DFT results

An H atom (neighbours Zn at 1.69 Å (which has 4 O), Zn at 1.71 Å (3 O); nearest O at 2.50 and 2.57 Å) at interstitial H (charge -1; as H on metal; nearest metals Zn at 1.7 Å, Zn at 1.7 Å, Zn at 2.8 Å, Zn at 3.1 Å and Ga at 3.2 Å) in non-crystalline Ga-Zn oxide of metal composition Ga:Zn = 1:1 was studied in HSE06 on r2SCAN geometries (remark: such values missed their lab check, which had only other elements; a learned potential made the glass; usually not the lowest form at this charge), where its quadrupole coupling C_Q of ²H equals 0.044 MHz and its field-gradient asymmetry η equals 0.83.

Within HSE06 on r2SCAN geometries, an H atom (of a hydroxyl; nearest O at 0.968 and 2.37 Å; its O has Zn at 1.92 Å (which has 3 O), Zn at 2.06 Å (4 O), Ga at 2.22 Å (6 O)) at an O vacancy holding two H (charge +2; as one H on metal and a hydroxyl; the missing O was bonded to 1 In, 1 Ga and 2 Zn; nearest metals Zn at 1.9 Å, Zn at 2.0 Å, Ga at 2.2 Å, In at 2.4 Å and Ga at 3.5 Å) in amorphous In-Ga-Zn oxide (In:Ga:Zn = 1:4:1) (remark: such values missed their lab check, which had only other elements; a learned potential made the glass; the structure isn't a minimum in HSE06) is found to have a quadrupole coupling C_Q of ²H of 0.291 MHz and a field-gradient asymmetry η of 0.03.